DFT results

SevenNet-0 (machine-learned potential) run on trigonal MgCdZn2S4 in P3m1, #156, +2% equibiaxial strain in (0001) finished: ΔE vs. the undeformed cell = 5.618 meV per atom, average in-plane stress (tensile positive) = 1.964 GPa
PET-OMAD-S (machine-learned potential) run on B19 WIr, shear strain of +2.25% between the [001] and [010] directions finished: ΔE vs. the undeformed cell = 3.367 meV per atom, tangential stress = 3.457 GPa
PBEsol run on tetragonal PbSnSeTe in P4/mmm, #123, -1% axial strain in the [110] direction finished: ΔE vs. the undeformed cell = 1.378 meV per atom, applied uniaxial stress (σ > 0 for tension) = -1.422 GPa
PET-OMat-S (machine-learned potential) run on orthorhombic FeS2, +1.6% axial strain in the [001] direction finished: ΔE vs. the undeformed cell = 2.791 meV per atom, applied uniaxial stress (σ > 0 for tension) = 4.281 GPa
BLYP run on orthorhombic Cu2InGaO4 in Pnnm, #58, +1% equibiaxial strain in (100) finished: ΔE vs. the undeformed cell = 2.039 meV per atom, average in-plane stress (tensile positive) = 2.353 GPa
MACE-MPA-0 (machine-learned potential) run on monoclinic V3MoNi8 in C2/m, #12, shear strain of +3.6% between the [001] and [010] directions finished: ΔE vs. the undeformed cell = 6.166 meV per atom, tangential stress = 4.662 GPa
SevenNet-0 (machine-learned potential) run on orthorhombic MnS in Cmc2_1, #36, +0.5% axial strain in the [001] direction (remark: doubtful) finished: ΔE vs. the undeformed cell = 0.070 meV per atom, applied uniaxial stress (σ > 0 for tension) = 0.204 GPa
MEAM (force field) run on MnCoNi2 in Pmmm, -0.8% uniaxial strain along [100] finished: ΔE vs. the undeformed cell = 0.480 meV per atom, applied uniaxial stress (σ > 0 for tension) = -1.717 GPa
PET-OMat-S (machine-learned potential) run on HfZr4N5 in R-3m, +2% biaxial strain in the (0001) plane, other dimensions held finished: ΔE vs. the undeformed cell = 15.70 meV per atom, average in-plane stress (tensile positive) = 10.09 GPa
PET-MAD-S 1.6 (machine-learned potential) run on orthorhombic Sn9Si3O16 in C222, #21, +1.5% equibiaxial strain in (001) finished: ΔE vs. the undeformed cell = 3.149 meV per atom, average in-plane stress (tensile positive) = 2.255 GPa
PET-OMat-S (machine-learned potential) run on Pb3S2Se in I4/mmm, -1% biaxial strain in the (001) plane finished: ΔE vs. the undeformed cell = 2.339 meV per atom, average in-plane stress (tensile positive) = -1.366 GPa
PBEsol run on tetragonal MnCo7 in P4/mmm, #123, +2.4% equibiaxial strain in (001) (remark: doubtful) finished: ΔE vs. the undeformed cell = 10.29 meV per atom
PBEsol run on rock salt MgSe in Fm-3m, #225, biaxially strained by +2.4% in the (111) plane, cell otherwise fixed finished: ΔE vs. the undeformed cell = 10.74 meV per atom, average in-plane stress (tensile positive) = 3.438 GPa
SevenNet-l3i5 (machine-learned potential) run on monoclinic Hf2Ta3WC6 in C2, #5, +1% axial strain in the [100] direction finished: ΔE vs. the undeformed cell = 1.181 meV per atom, applied uniaxial stress (σ > 0 for tension) = 3.291 GPa
PET-OMat-S (machine-learned potential) run on 21R-SiC in R3m, +1.6% biaxial strain in the (10-10) plane, other dimensions held finished: ΔE vs. the undeformed cell = 8.857 meV per atom, average in-plane stress (tensile positive) = 8.167 GPa
PBE run on trigonal Ga2AlBAs4 in P3m1, #156, -1.5% axial strain in the [1-100] direction finished: ΔE vs. the undeformed cell = 1.601 meV per atom, applied uniaxial stress (σ > 0 for tension) = -1.639 GPa
PBEsol run on Pb2SnTiO6 in P4mm, -3% uniaxial strain along [100], other dimensions held finished: ΔE vs. the undeformed cell = 10.99 meV per atom, applied uniaxial stress (σ > 0 for tension) = -8.732 GPa
PBE run on orthorhombic CdHg3STe3 in Pmm2, #25, +1.5% axial strain in the [100] direction finished: ΔE vs. the undeformed cell = 0.860 meV per atom, applied uniaxial stress (σ > 0 for tension) = 0.539 GPa
TPSS run on In3GaSbAs3 in Pmm2, +2% biaxial strain in the (001) plane finished: ΔE vs. the undeformed cell = 4.753 meV per atom, average in-plane stress (tensile positive) = 1.305 GPa
LDA (VWN) run on MnBr2 in C2/m, +4.5% shear strain between [010] and [001] (remark: doubtful: it includes the strain energy of another functional's geometry) finished: ΔE vs. the undeformed cell = 0.330 meV per atom
PET-OMAD-S (machine-learned potential) run on GeSb2Te4 in R-3m, +1.5% biaxial strain in the (10-10) plane, other dimensions held finished: ΔE vs. the undeformed cell = 4.356 meV per atom, average in-plane stress (tensile positive) = 1.569 GPa
PET-OMat-S (machine-learned potential) run on orthorhombic Ca2RuO4 in Cmce, #64, biaxially strained by +2% in the (001) plane, cell otherwise fixed finished: ΔE vs. the undeformed cell = 9.737 meV per atom, average in-plane stress (tensile positive) = 5.837 GPa
MACE-MPA-0 (machine-learned potential) run on tetragonal Sr3Ti2SnO9 in P4/mmm, #123, +1.2% axial strain in the [100] direction finished: ΔE vs. the undeformed cell = 1.387 meV per atom, applied uniaxial stress (σ > 0 for tension) = 2.848 GPa
r2SCAN run on rhombohedral Zn3InAlO6 in R3m, #160, +1% axial strain in the [0001] direction finished: ΔE vs. the undeformed cell = 0.681 meV per atom, applied uniaxial stress (σ > 0 for tension) = 2.008 GPa
MACE-MPA-0+D3(BJ) (machine-learned potential) run on trigonal Hf2SSe3 in P3m1, #156, -1% equibiaxial strain in (0001) finished: ΔE vs. the undeformed cell = 2.053 meV per atom, average in-plane stress (tensile positive) = -1.442 GPa
PET-OMat-S (machine-learned potential) run on tetragonal LiMnAs in P4/nmm, #129, +1% equibiaxial strain in (001) finished: ΔE vs. the undeformed cell = 1.382 meV per atom, average in-plane stress (tensile positive) = 1.491 GPa
r²SCAN+rVV10 run on rhombohedral ScZnInO4 in R3m, #160, -1.6% axial strain in the [11-20] direction finished: ΔE vs. the undeformed cell = 1.521 meV per atom, applied uniaxial stress (σ > 0 for tension) = -2.448 GPa
PBE run on cristobalite-like BAsO4, +2% axial strain in the [110] direction finished: ΔE vs. the undeformed cell = 0.824 meV per atom, applied uniaxial stress (σ > 0 for tension) = 1.419 GPa
GFN1-xTB (tight binding) run on monoclinic W2MoS3Se3 in Cm, #8, +1.6% equibiaxial strain in (001) finished: ΔE vs. the undeformed cell = 3.598 meV per atom, average in-plane stress (tensile positive) = 1.905 GPa
HSE06+D3(BJ)-ATM run on monoclinic Mg2CdZnO4 in C2/m, #12, biaxially strained by +2% in the (100) plane, cell otherwise fixed (remark: doubtful: it includes the strain energy of another functional's geometry) finished: ΔE vs. the undeformed cell = 20.70 meV per atom
rigid-ion Morse (force field) run on Mg3Al2O6 in R3m, +1.6% biaxial strain in the (0001) plane finished: ΔE vs. the undeformed cell = 4.973 meV per atom, average in-plane stress (tensile positive) = 4.636 GPa
PBEsol run on elpasolite K2NaAlF6, +2% equibiaxial strain in (110) finished: ΔE vs. the undeformed cell = 2.324 meV per atom, average in-plane stress (tensile positive) = 1.761 GPa